Computed values

Ag3Al2GaS6 (P31m) by WC (remark: doubtful: it includes the strain energy of another functional's geometry) => energy of mixing from AgAlS2 and AgGaS2 in the P3m1 structure 1.238 meV/atom